With GGA-PBE, we obtain for tetragonal La2MnAlO6 [P4/mmm, #123] (under an applied pressure of 4 GPa) a unit-cell edge length a of 3.838 angstrom, a cell parameter along the c axis of 7.616 angstrom, a density ρ of 6.744 g/cc, a mean nearest-neighbor separation of 2.059 angstrom, a shortest center-to-vertex distance in the Al coordination polyhedron of 1.864 angstrom and a longest Al bond length in the first coordination shell of 1.919 angstrom.

With rev-vdW-DF2, we obtain for AlBN2 [Pmma] (at 4.5 GPa) a unit-cell edge length a of 6.123 angstrom, a b-axis length of 2.726 angstrom, a cell parameter along the c axis of 5.010 angstrom, a density ρ of 2.614 g/cc, a mean nearest-neighbor separation of 1.536 angstrom and a shortest center-to-vertex distance in the N coordination polyhedron of 1.434 angstrom.

Experiment gives unstrained WTe2 (orthorhombic, Pmn21) a density of 9.43 g/cm³ (298 K). Calculations on 2H-WTe2 [P63/mmc, #194] (+0.8% (0001) biaxial strain) with rev-vdW-DF2 yield a unit-cell edge length a of 3.564 angstrom, a cell parameter along the c axis of 14.06 angstrom, a density ρ of 9.429 g/cc, a mean nearest-neighbor separation of 2.742 angstrom, a shortest center-to-vertex distance in the Te coordination polyhedron of 2.742 angstrom and a longest Te bond length in the first coordination shell of 2.742 angstrom.

With r²SCAN+rVV10, we obtain for orthorhombic GeSn2ZnO4 [Imm2, #44] (under an applied pressure of 3 GPa) a unit-cell edge length a of 5.226 angstrom, a b-axis length of 5.228 angstrom, a cell parameter along the c axis of 8.670 angstrom, a density ρ of 6.161 g/cc and a mean nearest-neighbor separation of 2.045 angstrom.

Calculations on orthorhombic VTaO2Se2 [Cmmm, #65] with GGA-PBEsol yield a unit-cell edge length a of 6.578 angstrom, a b-axis length of 8.829 angstrom, a cell parameter along the c axis of 3.174 angstrom, a density ρ of 7.600 g/cc and a mean nearest-neighbor separation of 2.167 angstrom.

With DFT-LDA, we obtain for ScIn3O6 [R3] (+2% uniaxial strain along [11-20]) a unit-cell edge length a of 5.414 angstrom, a cell parameter along the c axis of 14.26 angstrom, a density ρ of 6.590 g/cc, a mean nearest-neighbor separation of 2.088 angstrom, a shortest center-to-vertex distance in the O coordination polyhedron of 2.049 angstrom and a longest O bond length in the first coordination shell of 2.272 angstrom.

Calculations on monoclinic Ho2Fe14Ga3C2 [C2/m, #12] with GGA-PBE yield a unit-cell edge length a of 9.725 angstrom, a b-axis length of 8.528 angstrom, a cell parameter along the c axis of 6.511 angstrom and a lattice parameter β (conventional cell) of 98.80 °.

Calculations on rhombohedral MgY4ScOs2 [R-3m, #166] (under an applied pressure of 1.5 GPa) with GGA-PBE yield a unit-cell edge length a of 4.985 angstrom, a cell parameter along the c axis of 24.59 angstrom, a density ρ of 7.584 g/cc, a mean nearest-neighbor separation of 3.032 angstrom, a shortest center-to-vertex distance in the Os coordination polyhedron of 3.017 angstrom and a longest Os bond length in the first coordination shell of 3.577 angstrom.

With GGA-PBE, we obtain for monoclinic ScTaPb2Ge2 [C2, #5] (+3% (100) biaxial strain) a unit-cell edge length a of 5.621 angstrom, a b-axis length of 9.671 angstrom, a cell parameter along the c axis of 5.665 angstrom, a density ρ of 9.937 g/cc, a mean nearest-neighbor separation of 2.879 angstrom and a shortest center-to-vertex distance in the Ge coordination polyhedron of 2.834 angstrom.

With PBE+U, we obtain for orthorhombic LiSbCr2O6 [Cmm2, #35] a unit-cell edge length a of 7.192 angstrom, a b-axis length of 7.735 angstrom and a cell parameter along the c axis of 4.525 angstrom.

With r²SCAN, we obtain for orthorhombic ordered Hf0.8Ti0.2C [Immm, #71] (-0.8% (100) biaxial strain) a unit-cell edge length a of 3.253 angstrom, a b-axis length of 4.548 angstrom, a cell parameter along the c axis of 16.06 angstrom, a density ρ of 11.49 g/cc, a mean nearest-neighbor separation of 2.263 angstrom and a shortest center-to-vertex distance in the Hf coordination polyhedron of 2.267 angstrom.

Calculations on rhombohedral Zr2FePt3 [R-3m, #166] with GGA-PBEsol (remark: doubtful) yield a unit-cell edge length a of 5.216 angstrom, a cell parameter along the c axis of 12.31 angstrom, a density ρ of 14.14 g/cc and a mean nearest-neighbor separation of 2.679 angstrom.

Calculations on rhombohedral SmLa [R-3m, #166] with GGA-PBE yield a unit-cell edge length a of 3.732 angstrom, a cell parameter along the c axis of 18.45 angstrom, a density ρ of 6.477 g/cc, a mean nearest-neighbor separation of 3.732 angstrom, a shortest center-to-vertex distance in the Sm coordination polyhedron of 3.732 angstrom and a longest Sm bond length in the first coordination shell of 3.755 angstrom.

With GGA-PBE, we obtain for Mg2Cd4ZnS7 [R-3m] (-1% biaxial strain in the (0001) plane) a unit-cell edge length a of 3.753 angstrom, a cell parameter along the c axis of 65.77 angstrom, a density ρ of 4.895 g/cc, a mean nearest-neighbor separation of 2.653 angstrom, a shortest center-to-vertex distance in the Cd coordination polyhedron of 2.711 angstrom and a longest Cd bond length in the first coordination shell of 2.732 angstrom.

With PBE+D3(BJ), we obtain for hexagonal TiMoSe2Te2 [P-6m2, #187] (-0.8% (0001) biaxial strain) a unit-cell edge length a of 3.381 angstrom, a cell parameter along the c axis of 13.36 angstrom, a density ρ of 6.990 g/cc, a mean nearest-neighbor separation of 2.644 angstrom, a shortest center-to-vertex distance in the Ti coordination polyhedron of 2.738 angstrom and a longest Ti bond length in the first coordination shell of 2.738 angstrom.

With PBE+D3(BJ), we obtain for monoclinic Ta2WS6 [Cm, #8] (+0.75% (001) biaxial strain) a unit-cell edge length a of 5.683 angstrom, a b-axis length of 9.845 angstrom, a cell parameter along the c axis of 6.209 angstrom, a density ρ of 7.411 g/cc, a mean nearest-neighbor separation of 2.433 angstrom and a shortest center-to-vertex distance in the W coordination polyhedron of 2.423 angstrom.